Simulation summary

| Crystal | System | Method | Remark | Result |
|---|---|---|---|---|
| amorphous InGaO_x (In/Ga = 1/5) | Ga atom (neighbours O at 1.93, 1.94, 1.97 and 2.03 Å; H at 1.58 Å; nearest metal Ga at 2.73 Å; 1.58 Å from the defect) at an O vacancy holding two H (charge 0; as two H on metals; the missing O was bonded to 3 Ga; nearest metals Ga at 2.0 Å, Ga at 2.0 Å, Ga at 2.5 Å, Ga at 3.2 Å and Ga at 3.6 Å) | HSE06 on r²SCAN geometries | such values missed their lab check; a learned potential made the glass; the sign means little, as η is near 1 | ⁷¹Ga NMR quadrupolar coupling parameter C_Q -29.7 MHz; asymmetry ηQ of the quadrupole coupling tensor 0.95 |
| amorphous InGaZnO4 generated with a cooling rate of 3 K/ps | Ga atom (bonded to 5 O; 3.71 Å from the defect) at interstitial H (charge -1; as H on metal; nearest metals Zn at 1.6 Å, In at 1.8 Å, In at 3.4 Å, In at 3.4 Å and Zn at 3.4 Å) | LAK on r²SCAN geometries | such values missed their lab check; a learned potential made the glass; usually not the lowest form at this charge; includes a lasting rearrangement of the glass | ⁷¹Ga NMR quadrupolar coupling parameter C_Q -16.7 MHz |
| a-Ga2O3 | Ga atom (bonded to 4 O; to 5 O without the defect; 3.52 Å from the defect) at an O vacancy holding one H (charge -1; as H on metal; the missing O was bonded to 3 Ga; nearest metals Ga at 1.5 Å, Ga at 1.7 Å, Ga at 2.2 Å, Ga at 2.9 Å and Ga at 3.4 Å) | DFT (r2SCAN) | such values missed their lab check; a learned potential made the glass; metals trap two of the electrons, and in HSE06 such forms are almost never as stable as charge +1; includes a lasting rearrangement of the glass | ⁷¹Ga NMR quadrupolar coupling parameter C_Q 17.7 MHz; asymmetry ηQ of the quadrupole coupling tensor 0.70 |
| amorphous indium gallium zinc oxide with an atomic ratio of In:Ga:Zn = 1:3:2 | Ga atom (bonded to 4 O; 3.68 Å from the defect) at interstitial H (charge -1; as H on metal; nearest metals Ga at 1.6 Å, Ga at 2.4 Å, Zn at 2.4 Å, Ga at 2.8 Å and Zn at 2.9 Å) | LAK on r²SCAN geometries | such values missed their lab check; a learned potential made the glass; usually not the lowest form at this charge; includes a lasting rearrangement of the glass | ⁷¹Ga NMR quadrupolar coupling parameter C_Q -16.7 MHz |
| amorphous indium gallium zinc oxide with an atomic ratio of In:Ga:Zn = 3:1:2 | Ga atom (bonded to 4 O; 2.84 Å from the defect) at an O vacancy holding one H (charge +1; as H on metal; the missing O was bonded to 3 In and 1 Ga; nearest metals In at 2.0 Å, In at 2.2 Å, In at 2.3 Å, Ga at 2.8 Å and Zn at 3.2 Å) | DFT (r2SCAN) | such values missed their lab check; a learned potential made the glass | ⁷¹Ga NMR quadrupolar coupling parameter C_Q 27.4 MHz; asymmetry ηQ of the quadrupole coupling tensor 0.43 |
| amorphous indium gallium zinc oxide with an atomic ratio of In:Ga:Zn = 1:4:1 | Ga atom (bonded to 3 O and 1 H; to 4 O without the defect; 1.66 Å from the defect) at an O vacancy holding one H (charge +1; as H on metal; the missing O was bonded to 1 In and 2 Ga; nearest metals Ga at 1.7 Å, Ga at 1.9 Å, In at 2.2 Å, Ga at 3.4 Å and In at 3.4 Å) | DFT (r2SCAN) | such values missed their lab check; a learned potential made the glass | ⁷¹Ga NMR quadrupolar coupling parameter C_Q -26.7 MHz; asymmetry ηQ of the quadrupole coupling tensor 0.64 |
| amorphous In-Ga-Zn oxide (In:Ga:Zn = 1:2:1) | Ga atom (bonded to 4 O and 1 H; to 4 O without the defect; 2.06 Å from the defect) at an O vacancy holding two H (charge +2; as one H on metal and a hydroxyl; the missing O was bonded to 2 In, 1 Ga and 1 Zn; nearest metals Zn at 2.0 Å, Ga at 2.1 Å, In at 2.5 Å, In at 2.9 Å and Ga at 3.2 Å) | DFT (r2SCAN) | such values missed their lab check; a learned potential made the glass | ⁷¹Ga NMR quadrupolar coupling parameter C_Q -14.1 MHz; asymmetry ηQ of the quadrupole coupling tensor 0.67 |
| amorphous Ga-Zn oxide (Ga:Zn = 5:1) | Ga atom (bonded to 4 O at 1.84 to 1.93 Å), defect-free, quenched sample 1 | r²SCAN with semicore states | such values missed their lab check; a learned potential made the glass | ⁷¹Ga NMR quadrupolar coupling parameter C_Q 15.1 MHz |
| amorphous indium gallium zinc oxide with an atomic ratio of In:Ga:Zn = 2:2:1 | Ga atom (bonded to 4 O at 1.85 to 1.90 Å) (the lower in coupling of 2 such), defect-free, quenched sample 7 | r²SCAN with semicore states | such values missed their lab check; a learned potential made the glass | ⁷¹Ga NMR quadrupolar coupling parameter C_Q 11.9 MHz |
| amorphous indium gallium zinc oxide with an atomic ratio of In:Ga:Zn = 1:1:4 | Ga atom (bonded to 4 O; 3.76 Å from the defect) at an O vacancy holding one H (charge +1; as H on metal; the missing O was bonded to 1 In, 1 Ga and 1 Zn; nearest metals In at 1.8 Å, Zn at 2.5 Å, Ga at 2.6 Å, In at 3.2 Å and Zn at 3.4 Å) | HSE06 on r²SCAN geometries | such values missed their lab check; a learned potential made the glass | ⁷¹Ga NMR quadrupolar coupling parameter C_Q 16.6 MHz |
| amorphous GaZnO_x (Ga/Zn = 1/2) | Ga atom (bonded to 4 O; 3.57 Å from the defect) at interstitial H (charge -1; as H on metal; nearest metals Zn at 1.6 Å, Zn at 1.7 Å, Zn at 2.9 Å, Ga at 3.0 Å and Zn at 3.2 Å) | HSE06 on r²SCAN geometries | such values missed their lab check; a learned potential made the glass; usually not the lowest form at this charge; the sign means little, as η is near 1 | ⁷¹Ga NMR quadrupolar coupling parameter C_Q -21.3 MHz |
| amorphous GaZnO_x (Ga/Zn = 1/1) | Ga atom (bonded to 3 O; to 4 O without the defect; 1.84 Å from the defect) at an O vacancy (charge 0; the missing O was bonded to 2 Ga and 2 Zn; nearest metals Zn at 1.7 Å, Ga at 1.8 Å, Ga at 1.8 Å, Zn at 2.6 Å and Zn at 3.1 Å) | HSE06 on r²SCAN geometries | such values missed their lab check; a learned potential made the glass | ⁷¹Ga NMR quadrupolar coupling parameter C_Q 30.6 MHz |